First-principles data

Compound	Symmetry	Functional	Remark	Formation enthalpy [eV per atom]
Al5AgCo4	P4/mmm, no. 123	MS-B86bl	doubtful: it includes the strain energy of another functional's geometry	-0.53
AuSrS2	R-3m, no. 166	PBEsol	doubtful: the cell's symmetry or starting geometry may have kept it from a lower structure	-0.82
InGeTe3	R-3, no. 148	PET-MAD-S 1.6+D3(BJ) (machine-learned potential)	-	-0.28
NaLiRaSnSe4	I-4	HSE06	-	-1.28
Au4Pd	Immm, no. 71	r2SCAN	-	-0.07
Ba2LaAu	Pmmn	PET-OMat-S (machine-learned potential)	-	-0.28
Ba2SnGeO6	P4/mmm	PBEsol	-	-2.25
Au2K3Br5	I4/mmm, no. 139	MACE-MPA-0 (machine-learned potential)	-	-1.04
Pd4Pt2La2B	I4/mmm, no. 139	PBEsol	-	-0.82
Hg2Zn3Te5	R3m	r2SCAN	-	-0.40
Ir2CdGa	Fm-3m	HSE06	-	-0.16
Mn6HgTe7	I-4m2, no. 119	MS1	doubtful: it includes the strain energy of another functional's geometry	-0.36
ordered PtSe1.8Te0.2	Cm, no. 8	LDA	doubtful: it includes the strain energy of another functional's geometry	-0.35
Na2H4InO4F	P4/nmm, no. 129	PBEsol	-	-1.51
In4AuY5	P4/mmm, no. 123	AM05	doubtful: it includes the strain energy of another functional's geometry	-0.59
ordered Zn0.5Cd0.5S0.75Se0.25	P4/mmm, no. 123	BEEF-vdW	doubtful: it includes the strain energy of another functional's geometry	-0.47